First-principles data

The reaction Al(CH3)3(g) → Al(CH3)2* + CH3* (dissociative adsorption; Al(CH3)2 goes to the Sb atom and CH3 to the Ga atom) at two bonded surface atoms (bare Ga and bare Sb) on clean (110) face of GaSb (1.58 nm² cell) was studied in r2SCAN+rVV10, where its qB(reacting Sb, TS) equals -0.88 e, its qB(reacting Ga, TS) equals 0.61 e, its qB(reacting Al, TS) equals 2.25 e and its qB(reacting C, TS) equals -0.47 e.
The reaction SiH4(g) → SiH3* + H* (dissociative adsorption; SiH3 goes to the Sb atom and H to the Al atom) at two bonded surface atoms (bare Al and bare Sb) on clean AlSb(110) (1.61 nm² cell) was studied in r2SCAN+rVV10, where its qB(reacting Sb, TS) equals -1.46 e, its qB(reacting Al, TS) equals 1.86 e, its qB(reacting Si, TS) equals 2.40 e and its qB(reacting H, TS) equals -0.77 e.